DFT results

## NbMo3S7Se (Pm), under biaxial strain of -1.5% in the (001) plane
r2SCAN+D3(BJ) results
volume: 18.0 Å³/atom

## V3Mn3Sn2 (Amm2), -0.8% biaxial strain in the (001) plane
PBEsol results
volume: 14.1 Å³/atom

## Au2Ga2SSe3 (P3m1)
LDA results
volume: 22.2 Å³/atom

## HfZrCl6 (P312), pressure: 1.5 GPa
PBE+D3(BJ) results
volume: 22.5 Å³/atom